compound & symmetry & theory & density of states N(E) averaged over approximately E$_F$ ± 0.2 eV [states/eV per atom] & average electron speed at the Fermi level [10⁵ m/s] \\
\hline
cubic NiAlP & F$\bar{4}$3m & MS2 & 0.167 & 4.481 \\